Compound  System  Functional  Remark  Isotropic ¹H hyperfine coupling [MHz]  Principal ¹H hyperfine value (smallest in size) [MHz]  Principal ¹H hyperfine value (middle in size) [MHz]  Principal ¹H hyperfine value (largest in size) [MHz]
amorphous mixed oxide of indium, gallium and zinc in the atomic proportions 1:1:2  H atom (neighbours Ga at 1.61 Å (which has 3 O), Ga at 1.79 Å (4 O); nearest O at 2.48 and 2.49 Å) at an O vacancy holding one H (charge 0; as H on metal; the missing O was bonded to 2 Ga and 1 Zn; nearest metals In at 1.9 Å, Zn at 2.2 Å, Ga at 2.7 Å, In at 3.0 Å and Ga at 3.1 Å)  r²SCAN  not checked against measurements; a learned potential made the glass; it may ionize in a larger cell; this form is never the stable one in HSE06  5.1  4.1  4.2  7.0
amorphous mixed oxide of indium, gallium and zinc in the atomic proportions 1:3:2  H atom (neighbours Ga at 1.71 Å (which has 3 O), In at 1.99 Å (5 O); nearest O at 2.65 and 2.70 Å) at an O vacancy holding one H (charge 0; as H on metal; the missing O was bonded to 1 In and 2 Ga; nearest metals Ga at 1.6 Å, Ga at 1.9 Å, In at 2.5 Å, Zn at 3.3 Å and In at 3.5 Å)  HSE06 on r2SCAN geometries  not checked against measurements; a learned potential made the glass; it may ionize in a larger cell; this form is never the stable one in HSE06  149  141  143  164
amorphous mixed oxide of indium, gallium and zinc in the atomic proportions 1:2:1  H atom (neighbours Ga at 1.59 Å (which has 3 O), In at 1.97 Å (5 O); nearest O at 2.64 and 2.69 Å) at an O vacancy holding one H (charge 0; as H on metal; the missing O was bonded to 1 In and 2 Ga; nearest metals Ga at 1.9 Å, In at 2.1 Å, Ga at 2.6 Å, Zn at 2.7 Å and In at 3.3 Å)  r²SCAN  not checked against measurements; a learned potential made the glass; this form is never the stable one in HSE06  9.5  6.8  7.8  13.8
amorphous Ga2O3  H atom (no metal; nearest O at 2.38 and 2.60 Å) with the most spin in its sphere at interstitial H (charge 0; as unbonded H; nearest metals Ga at 2.6 Å, Ga at 2.9 Å, Ga at 2.9 Å, Ga at 2.9 Å and Ga at 3.0 Å)  r²SCAN  a learned potential made the glass; the structure isn't a minimum in HSE06; this form is never the stable one in HSE06  1367  1364  1367  1371
amorphous indium zinc oxide with an atomic In:Zn ratio of 1:1  H atom (neighbours Zn at 1.66 Å (which has 4 O), In at 2.22 Å (5 O); nearest O at 2.16 and 2.45 Å) with the most spin in its sphere at interstitial H (charge 0; as H on metal; nearest metals Zn at 1.7 Å, In at 2.2 Å, Zn at 2.3 Å, In at 2.6 Å and Zn at 2.9 Å)  LAK on r2SCAN geometries  a learned potential made the glass; the structure isn't a minimum in HSE06; this form is never the stable one in HSE06  657  655  657  658
amorphous InGaZnO4 (cooled at 3 K/ps)  H atom (neighbours Zn at 1.77 Å (which has 4 O), Ga at 2.09 Å (4 O); nearest O at 2.22 and 2.26 Å) with the most spin in its sphere at interstitial H (charge 0; as H on metal; nearest metals Zn at 1.8 Å, Ga at 2.1 Å, Ga at 2.4 Å, Ga at 2.6 Å and Ga at 3.3 Å)  HSE06 on r2SCAN geometries  a learned potential made the glass; the structure isn't a minimum in HSE06; this form is never the stable one in HSE06  1036  1034  1036  1040
amorphous indium gallium oxide with an atomic In:Ga ratio of 1:5  H atom (neighbours Ga at 1.88 Å (which has 3 O), In at 2.38 Å (5 O); nearest O at 2.54 and 2.55 Å; H at 0.936 Å) at an O vacancy holding two H (charge +1; as H2; the missing O was bonded to 1 In and 2 Ga; nearest metals Ga at 1.9 Å, Ga at 2.2 Å, In at 2.4 Å, Ga at 3.3 Å and Ga at 3.6 Å)  r²SCAN  not checked against measurements; a learned potential made the glass; this form is never the stable one in HSE06  280  270  273  296
amorphous indium zinc oxide with an atomic In:Zn ratio of 1:3  H atom (neighbours Zn at 1.70 Å (which has 2 O), Zn at 1.71 Å (3 O); nearest O at 2.91 and 2.93 Å) at an O vacancy holding two H (charge +1; as two H on metals; the missing O was bonded to 4 Zn; nearest metals Zn at 1.7 Å, Zn at 2.0 Å, Zn at 2.5 Å, Zn at 3.2 Å and Zn at 3.5 Å)  r²SCAN  a learned potential made the glass; the structure isn't a minimum in HSE06; this form is never the stable one in HSE06  25.3  23.1  25.2  27.4